Simulation summary

When Ag2 Au1 Ir1 Lu4 (R-3m) is calculated with DFT-PBEsol, the ρ_calc is 13.38 g/cc, the average nearest-neighbor distance is 2.915 Å, the a-axis length is 4.859 Å, the c is 23.76 Å and the average distance from the Ir site to its 8 nearest neighbors is 2.927 Å.

When In3Ga2Al3P8 (Cm) (-0.75% biaxial strain in the (001) plane) is calculated with DFT-PBEsol (remark: doubtful), the electron effective mass is 0.37 m_0.